Crystal & Symmetry & System & Functional & Remark & Result \\
\hline
zinc-blende GaAs & F$\bar{4}$3m, #216 & substitutional tin on the gallium site (SnGa), +1 charge state, 1 × 10²⁰ defects per cm³, excluding phonon scattering by free carriers & PBEsol (partly with r²SCAN force constants) + T-matrix and Boltzmann transport & the same calculation in r2SCAN missed its lab check on dopants that give free carriers & average mass-only phonon-defect scattering rate at 0.5 THz 0.0071 ns⁻¹; average mass-only phonon-defect scattering rate at 1 THz 0.17 ns⁻¹; average mass-only phonon-defect scattering rate at 1.5 THz 2.6 ns⁻¹; average mass-only phonon-defect scattering rate at 2 THz 16 ns⁻¹; average mass-only phonon-defect scattering rate at 3 THz 9.6 ns⁻¹; average mass-only phonon-defect scattering rate at 4 THz 3.1 ns⁻¹ \\
zinc-blende GaP & - & substitutional molybdenum on the gallium site (MoGa), -1 charge state, 1 × 10²⁰ defects per cm³, excluding phonon scattering by free carriers & PBEsol (partly with r²SCAN force constants) + T-matrix and Boltzmann transport & the same calculation in r2SCAN missed its lab check on dopants that give free carriers; from a small supercell, whose images affect the defect strongly & average mass-only phonon-defect scattering rate at 0.5 THz 0.0016 ns⁻¹; average mass-only phonon-defect scattering rate at 1 THz 0.032 ns⁻¹; average mass-only phonon-defect scattering rate at 1.5 THz 0.24 ns⁻¹; average mass-only phonon-defect scattering rate at 2 THz 1.8 ns⁻¹; average mass-only phonon-defect scattering rate at 3 THz 11 ns⁻¹ \\
3C-SiC & F-43m & V on C's site, charge +3, V relaxed off the site, like an interstitial beside a vacancy, no free-carrier scattering, 1e20 defects/cm³ & r²SCAN + T-matrix and Boltzmann transport & this method missed its lab check on dopants that give free carriers & average mass-only phonon-defect scattering rate at 2 THz 0.14 ns⁻¹; average mass-only phonon-defect scattering rate at 3 THz 0.82 ns⁻¹; average mass-only phonon-defect scattering rate at 4 THz 3.4 ns⁻¹; average mass-only phonon-defect scattering rate at 6 THz 40 ns⁻¹; average mass-only phonon-defect scattering rate at 8 THz 110 ns⁻¹; average mass-only phonon-defect scattering rate at 12 THz 41 ns⁻¹ \\
α-Al2O3 & R-3c & Cd on Al's site, charge -1, no free-carrier scattering, 1e20 defects/cm³ & r²SCAN + T-matrix and Boltzmann transport & this method missed its lab check on dopants that give free carriers & average mass-only phonon-defect scattering rate at 2 THz 0.95 ns⁻¹; average mass-only phonon-defect scattering rate at 3 THz 8.0 ns⁻¹; average mass-only phonon-defect scattering rate at 4 THz 66 ns⁻¹; average mass-only phonon-defect scattering rate at 6 THz 170 ns⁻¹; average mass-only phonon-defect scattering rate at 8 THz 80 ns⁻¹; average mass-only phonon-defect scattering rate at 12 THz 42 ns⁻¹ \\
monoclinic Ga$_{2}$O$_{3}$ & - & substitutional copper on the gallium site (CuGa), 1×10²⁰ cm⁻³ neutral defects on octahedrally coordinated Ga sites, 2 unpaired spins each & HSE06 (partly with r²SCAN force constants) + T-matrix and Boltzmann transport & the same calculation in r2SCAN missed its lab check; leaves out scattering by the defect's spin or reorientation & average mass-only phonon-defect scattering rate at 1.5 THz 0.0033 ns⁻¹; average mass-only phonon-defect scattering rate at 2 THz 0.013 ns⁻¹; average mass-only phonon-defect scattering rate at 3 THz 0.071 ns⁻¹; average mass-only phonon-defect scattering rate at 4 THz 0.66 ns⁻¹; average mass-only phonon-defect scattering rate at 6 THz 0.89 ns⁻¹ \\
zinc-blende GeSi & F-43m & Zn on Si's site, ordered model, charge -2, no free-carrier scattering, 1e20 defects/cm³ & r²SCAN + T-matrix and Boltzmann transport & this method missed its lab check on dopants that give free carriers; the real, disordered material conducts heat much less well & average mass-only phonon-defect scattering rate at 0.5 THz 0.0026 ns⁻¹; average mass-only phonon-defect scattering rate at 1 THz 0.046 ns⁻¹; average mass-only phonon-defect scattering rate at 1.5 THz 0.29 ns⁻¹; average mass-only phonon-defect scattering rate at 2 THz 1.5 ns⁻¹; average mass-only phonon-defect scattering rate at 3 THz 16 ns⁻¹; average mass-only phonon-defect scattering rate at 4 THz 8.5 ns⁻¹ \\
wurtzite ZnO & - & substitutional tin on the zinc site (SnZn), +2 charge state, 1 × 10²⁰ defects per cm³, excluding phonon scattering by free carriers & HSE06 (partly with r²SCAN force constants) + T-matrix and Boltzmann transport & the same calculation in r2SCAN missed its lab check on dopants that give free carriers; the change in the bonds probably reaches beyond the atoms calculated; the longest shear waves are probably too slow & average mass-only phonon-defect scattering rate at 0.5 THz 0.0075 ns⁻¹; average mass-only phonon-defect scattering rate at 1 THz 0.13 ns⁻¹ \\
wurtzite BeO & P63mc & B on Be's site, charge +1, no free-carrier scattering, 1e20 defects/cm³ & r²SCAN + T-matrix and Boltzmann transport & this method missed its lab check on dopants that give free carriers & average mass-only phonon-defect scattering rate at 3 THz 0.0019 ns⁻¹; average mass-only phonon-defect scattering rate at 4 THz 0.0062 ns⁻¹; average mass-only phonon-defect scattering rate at 6 THz 0.035 ns⁻¹; average mass-only phonon-defect scattering rate at 8 THz 0.13 ns⁻¹; average mass-only phonon-defect scattering rate at 12 THz 1.1 ns⁻¹; average mass-only phonon-defect scattering rate at 16 THz 1.2 ns⁻¹ \\
c-Si & - & bismuth on a lattice site (BiSi), +1 charge state, 1 × 10²⁰ defects per cm³, excluding phonon scattering by free carriers & r²SCAN + T-matrix and Boltzmann transport & this method missed its lab check on dopants that give free carriers & average mass-only phonon-defect scattering rate at 1 THz 1.6 ns⁻¹; average mass-only phonon-defect scattering rate at 1.5 THz 15 ns⁻¹; average mass-only phonon-defect scattering rate at 2 THz 210 ns⁻¹; average mass-only phonon-defect scattering rate at 3 THz 140 ns⁻¹; average mass-only phonon-defect scattering rate at 4 THz 75 ns⁻¹; average mass-only phonon-defect scattering rate at 6 THz 75 ns⁻¹ \\
Ge-I & - & rhenium on a lattice site (ReGe), -1 charge state, 1 × 10²⁰ defects per cm³, excluding phonon scattering by free carriers & PBEsol (partly with r²SCAN force constants) + T-matrix and Boltzmann transport & the same calculation in r2SCAN missed its lab check on dopants that give free carriers; the host's gap nearly or wholly closes in this functional & average mass-only phonon-defect scattering rate at 0.5 THz 0.037 ns⁻¹; average mass-only phonon-defect scattering rate at 1 THz 0.97 ns⁻¹; average mass-only phonon-defect scattering rate at 1.5 THz 25 ns⁻¹; average mass-only phonon-defect scattering rate at 2 THz 40 ns⁻¹; average mass-only phonon-defect scattering rate at 3 THz 20 ns⁻¹; average mass-only phonon-defect scattering rate at 4 THz 13 ns⁻¹ \\
Ga1 In1 O4 Zn1 & R3m, #160 & substitutional scandium on the zinc site (ScZn), modeled as ordered, q = +1 defects at 1E20/cm³, no phonon scattering by electrons or holes & PBEsol (partly with r²SCAN force constants) + T-matrix and Boltzmann transport & the same calculation in r2SCAN missed its lab check on dopants that give free carriers; the real, disordered material conducts heat much less well & average mass-only phonon-defect scattering rate at 0.5 THz 0.00054 ns⁻¹; average mass-only phonon-defect scattering rate at 1 THz 0.0091 ns⁻¹; average mass-only phonon-defect scattering rate at 1.5 THz 0.049 ns⁻¹; average mass-only phonon-defect scattering rate at 2 THz 0.21 ns⁻¹; average mass-only phonon-defect scattering rate at 3 THz 3.2 ns⁻¹; average mass-only phonon-defect scattering rate at 4 THz 9.0 ns⁻¹ \\
zinc-blende BP & F$\bar{4}$3m, #216 & substitutional germanium on the phosphorus site (GeP), -1 charge state, 1 × 10²⁰ defects per cm³, excluding phonon scattering by free carriers & HSE06 (partly with r²SCAN force constants) + T-matrix and Boltzmann transport & the same calculation in r2SCAN missed its lab check on dopants that give free carriers & average mass-only phonon-defect scattering rate at 1.5 THz 0.065 ns⁻¹; average mass-only phonon-defect scattering rate at 2 THz 0.22 ns⁻¹; average mass-only phonon-defect scattering rate at 3 THz 1.5 ns⁻¹; average mass-only phonon-defect scattering rate at 4 THz 7.2 ns⁻¹; average mass-only phonon-defect scattering rate at 6 THz 150 ns⁻¹; average mass-only phonon-defect scattering rate at 8 THz 84 ns⁻¹ \\
wurtzite GaN & P6$_{3}$mc, #186 & substitutional oxygen on the nitrogen site (ON), +1 charge state, 1 × 10²⁰ defects per cm³, excluding phonon scattering by free carriers & r²SCAN + T-matrix and Boltzmann transport & this method missed its lab check on dopants that give free carriers & average mass-only phonon-defect scattering rate at 1 THz 3.6e-05 ns⁻¹; average mass-only phonon-defect scattering rate at 1.5 THz 0.00018 ns⁻¹; average mass-only phonon-defect scattering rate at 2 THz 0.00056 ns⁻¹; average mass-only phonon-defect scattering rate at 3 THz 0.0028 ns⁻¹; average mass-only phonon-defect scattering rate at 4 THz 0.011 ns⁻¹; average mass-only phonon-defect scattering rate at 6 THz 0.017 ns⁻¹ \\
ZB InP & - & substitutional zirconium on the indium site (ZrIn), +1 charge state, 1 × 10²⁰ defects per cm³, excluding phonon scattering by free carriers & r²SCAN + T-matrix and Boltzmann transport & this method missed its lab check on dopants that give free carriers & average mass-only phonon-defect scattering rate at 0.5 THz 0.0022 ns⁻¹; average mass-only phonon-defect scattering rate at 1 THz 0.047 ns⁻¹; average mass-only phonon-defect scattering rate at 1.5 THz 0.47 ns⁻¹; average mass-only phonon-defect scattering rate at 2 THz 3.9 ns⁻¹; average mass-only phonon-defect scattering rate at 3 THz 10 ns⁻¹ \\
B1 N1 & F$\bar{4}$3m, #216 & substitutional iron on the boron site (FeB), neutral charge state, spin moment 5 μ$_{B}$, defect density 1×10²⁰ cm⁻³ & r²SCAN + T-matrix and Boltzmann transport & this method missed its lab check; leaves out scattering by the defect's spin or reorientation & average mass-only phonon-defect scattering rate at 3 THz 0.34 ns⁻¹; average mass-only phonon-defect scattering rate at 4 THz 1.3 ns⁻¹; average mass-only phonon-defect scattering rate at 6 THz 12 ns⁻¹; average mass-only phonon-defect scattering rate at 8 THz 120 ns⁻¹; average mass-only phonon-defect scattering rate at 12 THz 160 ns⁻¹; average mass-only phonon-defect scattering rate at 16 THz 69 ns⁻¹ \\
wurtzite AlN & P6$_{3}$mc, #186 & substitutional manganese on the aluminum site (MnAl), charge state -1, 5 unpaired electrons, free-carrier scattering neglected, defect concentration 1 × 10²⁰ cm⁻³ & r²SCAN + T-matrix and Boltzmann transport & this method missed its lab check on dopants that give free carriers; leaves out scattering by the defect's spin or reorientation & average mass-only phonon-defect scattering rate at 2 THz 0.13 ns⁻¹; average mass-only phonon-defect scattering rate at 3 THz 0.81 ns⁻¹; average mass-only phonon-defect scattering rate at 4 THz 3.4 ns⁻¹; average mass-only phonon-defect scattering rate at 6 THz 49 ns⁻¹; average mass-only phonon-defect scattering rate at 8 THz 52 ns⁻¹; average mass-only phonon-defect scattering rate at 12 THz 40 ns⁻¹ \\
C & Fd-3m & F on C's site, neutral, 1 unpaired electron, 1e20 defects/cm³ & r²SCAN + T-matrix and Boltzmann transport & this method missed its lab check; leaves out scattering by the defect's spin or reorientation & average mass-only phonon-defect scattering rate at 4 THz 0.015 ns⁻¹; average mass-only phonon-defect scattering rate at 6 THz 0.082 ns⁻¹; average mass-only phonon-defect scattering rate at 8 THz 0.30 ns⁻¹; average mass-only phonon-defect scattering rate at 12 THz 2.3 ns⁻¹; average mass-only phonon-defect scattering rate at 16 THz 16 ns⁻¹; average mass-only phonon-defect scattering rate at 24 THz 26 ns⁻¹ \\
monoclinic HfO2 & P21/c & C on Hf's site, charge -4, C relaxed off the site, like an interstitial beside a vacancy, no free-carrier scattering, 1e20 defects/cm³ & PBEsol (partly with r²SCAN force constants) + T-matrix and Boltzmann transport & the same calculation in r2SCAN missed its lab check on dopants that give free carriers; the host's anharmonic force constants fit less well than usual & average mass-only phonon-defect scattering rate at 1.5 THz 0.90 ns⁻¹; average mass-only phonon-defect scattering rate at 2 THz 2.7 ns⁻¹; average mass-only phonon-defect scattering rate at 3 THz 14 ns⁻¹; average mass-only phonon-defect scattering rate at 4 THz 39 ns⁻¹; average mass-only phonon-defect scattering rate at 6 THz 52 ns⁻¹; average mass-only phonon-defect scattering rate at 8 THz 16 ns⁻¹ \\
cubic In$_{2}$O$_{3}$ & - & substitutional hafnium on the indium site (HfIn), In(C2) site, q = +1, without phonon-carrier scattering, n$_{def}$ = 1e20 cm⁻³ & HSE06 (partly with r²SCAN force constants) + T-matrix and Boltzmann transport & the same calculation in r2SCAN missed its lab check on dopants that give free carriers & average mass-only phonon-defect scattering rate at 0.5 THz 0.0046 ns⁻¹; average mass-only phonon-defect scattering rate at 1 THz 0.080 ns⁻¹; average mass-only phonon-defect scattering rate at 1.5 THz 0.49 ns⁻¹; average mass-only phonon-defect scattering rate at 2 THz 2.2 ns⁻¹; average mass-only phonon-defect scattering rate at 3 THz 18 ns⁻¹; average mass-only phonon-defect scattering rate at 4 THz 22 ns⁻¹ \\
zinc-blende AlAs & F$\bar{4}$3m, #216 & substitutional antimony on the arsenic site (SbAs), neutral, defect concentration 1 × 10²⁰ cm⁻³ & HSE06 (partly with r²SCAN force constants) + T-matrix and Boltzmann transport & the same calculation in r2SCAN missed its lab check & average mass-only phonon-defect scattering rate at 0.5 THz 0.0064 ns⁻¹; average mass-only phonon-defect scattering rate at 1 THz 0.12 ns⁻¹; average mass-only phonon-defect scattering rate at 1.5 THz 0.94 ns⁻¹; average mass-only phonon-defect scattering rate at 2 THz 6.3 ns⁻¹; average mass-only phonon-defect scattering rate at 3 THz 25 ns⁻¹; average mass-only phonon-defect scattering rate at 4 THz 16 ns⁻¹ \\
beta-Si$_{3}$N$_{4}$ & P6$_{3}$/m, #176 & substitutional erbium on the silicon site (ErSi), -1 charge state, 1 × 10²⁰ defects per cm³, excluding phonon scattering by free carriers & PBEsol (partly with r²SCAN force constants) + T-matrix and Boltzmann transport & the same calculation in r2SCAN missed its lab check on dopants that give free carriers; this method makes the pure crystal's conductivity far too high & average mass-only phonon-defect scattering rate at 2 THz 6.3 ns⁻¹; average mass-only phonon-defect scattering rate at 3 THz 73 ns⁻¹; average mass-only phonon-defect scattering rate at 4 THz 330 ns⁻¹; average mass-only phonon-defect scattering rate at 6 THz 140 ns⁻¹; average mass-only phonon-defect scattering rate at 8 THz 80 ns⁻¹; average mass-only phonon-defect scattering rate at 12 THz 65 ns⁻¹ \\
zinc-blende AlP & F-43m & Sb on Al's site, charge +2, no free-carrier scattering, 1e20 defects/cm³ & PBEsol (partly with r²SCAN force constants) + T-matrix and Boltzmann transport & the same calculation in r2SCAN missed its lab check on dopants that give free carriers & average mass-only phonon-defect scattering rate at 1 THz 0.68 ns⁻¹; average mass-only phonon-defect scattering rate at 1.5 THz 6.0 ns⁻¹; average mass-only phonon-defect scattering rate at 2 THz 57 ns⁻¹; average mass-only phonon-defect scattering rate at 3 THz 100 ns⁻¹; average mass-only phonon-defect scattering rate at 4 THz 48 ns⁻¹; average mass-only phonon-defect scattering rate at 6 THz 40 ns⁻¹ \\
rutile SnO$_{2}$ & P4$_{2}$/mnm, #136 & substitutional silicon on the tin site (SiSn), neutral, defect concentration 1 × 10²⁰ cm⁻³ & PBEsol (partly with r²SCAN force constants) + T-matrix and Boltzmann transport & the same calculation in r2SCAN missed its lab check & average mass-only phonon-defect scattering rate at 1.5 THz 0.49 ns⁻¹; average mass-only phonon-defect scattering rate at 2 THz 1.6 ns⁻¹; average mass-only phonon-defect scattering rate at 3 THz 10 ns⁻¹; average mass-only phonon-defect scattering rate at 4 THz 35 ns⁻¹; average mass-only phonon-defect scattering rate at 6 THz 47 ns⁻¹; average mass-only phonon-defect scattering rate at 8 THz 64 ns⁻¹ \\
ZB InAs & - & substitutional phosphorus on the indium site (PIn), +2 charge state, 1 × 10²⁰ defects per cm³, excluding phonon scattering by free carriers & HSE06 (partly with r²SCAN force constants) + T-matrix and Boltzmann transport & the same calculation in r2SCAN missed its lab check on dopants that give free carriers & average mass-only phonon-defect scattering rate at 0.5 THz 0.029 ns⁻¹; average mass-only phonon-defect scattering rate at 1 THz 0.58 ns⁻¹; average mass-only phonon-defect scattering rate at 1.5 THz 5.6 ns⁻¹; average mass-only phonon-defect scattering rate at 2 THz 36 ns⁻¹ \\
cubic BAs & F$\bar{4}$3m, #216 & substitutional zirconium on the boron site (ZrB), 1×10²⁰ cm⁻³ defects in the +1 charge state, Zr displaced from the lattice site on relaxation, without phonon–carrier scattering & r²SCAN + T-matrix and Boltzmann transport & this method missed its lab check on dopants that give free carriers & average mass-only phonon-defect scattering rate at 1.5 THz 0.31 ns⁻¹; average mass-only phonon-defect scattering rate at 2 THz 1.2 ns⁻¹; average mass-only phonon-defect scattering rate at 3 THz 13 ns⁻¹; average mass-only phonon-defect scattering rate at 4 THz 84 ns⁻¹; average mass-only phonon-defect scattering rate at 6 THz 30 ns⁻¹; average mass-only phonon-defect scattering rate at 8 THz 30 ns⁻¹ \\